Simulation summary

Calculations on a Ga atom (bonded to 4 O at 1.83 to 1.86 Å) in a-GaZnO (Ga:Zn = 2:1) (defect-free, quenched sample 4) with HSE06 on r2SCAN geometries (remark: such values missed their lab check; a learned potential made the glass) yield a ⁷¹Ga quadrupole coupling C_Q (eQV_zz/h) of -13.1 MHz.